DFT results

TiTaBi(001) slab in P4/nmm; r²SCAN (remark: on (001), next to Bi and Ti); barrier to splitting gaseous H2 in r2SCAN: 1.82 eV; transition-state energy for splitting H2 in r2SCAN: 1.82 eV
Ca3La2Cu6 in R-3m; r2SCAN+rVV10; mean surface energy of the equilibrium shape: 0.77 J/m²; share of the equilibrium shape on its main form of face: 44 %; flatness of the equilibrium shape: 2.12; elongation of the equilibrium shape: 1; sphericity of the equilibrium shape: 0.86; formation energy of a 5 nm particle: 0.063 eV per atom
NiCu2Be3(0001) slab in P-3m1, nonmagnetic calculation; r²SCAN; surface energy: 2.3 J/m2
TiIn31P32 in P-43m; r2SCAN+rVV10; formation energy: -0.4 eV/atom
Sc5Pd4Pt5ZnSn4 in Imm2; r²SCAN (remark: with spin-orbit coupling); energy above competing phases: 56 meV/atom
calcite CaCO3 in R-3c; G0W0@r2SCAN; calculated band gap by G0W0: 8.86 eV
KMoO3 in Cmcm, (010) surface; r²SCAN; work function: 1.9 eV
NaB3N in P-3m1; r²SCAN; density: 2.49 g/cm³; energy above competing phases: 268 meV/atom; cohesive energy: 5.22 eV/atom
Nb11VB23H in P1; r²SCAN; volume: 9 Å³/atom
TiNb15Co16Ge12Si4 in R3m; r²SCAN; volume: 15 Å³/atom
Sr2Ca2GeTe2 in Fdd2; r2SCAN+rVV10; formation energy: -1.4 eV/atom
Fe4CoSn4 in I4/m; r²SCAN; formation energy: 0.2 eV/atom
Cu3Al4AsS6 in R3; r²SCAN; density: 3.54 g/cm³; energy above competing phases: 4 meV/atom; cohesive energy: 4.25 eV/atom
CaAl2SiO6 in P2_1/c; r²SCAN; shear modulus: 84 GPa; Young's modulus: 211 GPa
NiPd2Al2Si in P2_12_12_1, neutral Ni vacancy; r²SCAN; change of the net moment by a vacancy: 0.00 μB
Ni23CuSn4Ge2TeSe3 in P4mm; r²SCAN (remark: the magnetic order is undecided); largest atomic moment: 0.22 μB; magnetisation: 0.01 T; size of the spin polarisation at Fermi level: 6 %; lead of parallel spins over the best other order: 0.0 meV per magnetic atom
La3ThRu6Os2 in R-3m; r²SCAN; net magnetic moment: 0.0 μB/atom
Tl2Sc2Hf2N3 in P-3m1, nonmagnetic calculation; r²SCAN; formation energy: -1.3 eV/atom
Ca3MgO(210) slab in Pm-3m; r²SCAN; work function: 2.9 eV
CaNiSi2O6 clinopyroxene; r²SCAN; formation energy: -2.8 eV/atom
KLaCu2Sb2S6 in Pmn2_1; an optimally tuned hybrid (PBE-based); tuned share of exact exchange at short range: 25.9 %; spread of the Wannier function that it's tuned on: 2.59 Å²
TiVN2 in R-3m, nonmagnetic calculation; r²SCAN; calculated band gap: 0.0 eV
VMn4Co14 in P-1; r²SCAN; largest atomic moment: 3.41 μB; magnetisation: 2.05 T; size of the spin polarisation at Fermi level: 48 %; lead of parallel spins over the best other order: 66 meV per magnetic atom
Zn8P12ON24 in P-43m; r²SCAN; volume: 11 Å³/atom
Mn4(OH)9F7·H2O in P1; r2SCAN+rVV10; density: 2.90 g/cm³; energy above competing phases: 69 meV/atom; cohesive energy: 4.01 eV/atom
Cs2GeSe3 in C2/m; r2SCAN+rVV10, quasi-harmonic to first order; mean linear thermal expansion at 300 K by r2SCAN: 26.9 10⁻⁶/K; mean Grüneisen parameter at 300 K by r2SCAN: 1.09; thermal pressure coefficient at 300 K by r2SCAN: 1.17 MPa/K
LiNiSn in Pmmn; r²SCAN; formation energy: -0.2 eV/atom
ScCoC2 in P4/nmm, Cu as a dilute alloying solute; r²SCAN; heat of solution of Cu: 0.86 eV; heat of solution of Cu at saturation: 0.86 eV; change of volume by one atom of Cu: 2.2 Å³; excess of the heat at saturation over that from the element: 0.00 eV
Ti2Ge in P6_3/mmc; the RPA on formation and cohesion (on r2SCAN's orbitals); cohesive energy by the RPA: 4.92 eV per atom
Cs2SrF4 in I4/mmm; r²SCAN; density: 4.26 g/cm³; energy above competing phases: 19 meV/atom; cohesive energy: 4.38 eV/atom
K2HfSi3O9 in P6_3/m; HSE; volume: 14 Å³/atom
CuMgBeInTe4 in I-4; HSE; calculated least direct gap: 1.93 eV; calculated band gap with spin-orbit coupling: 1.66 eV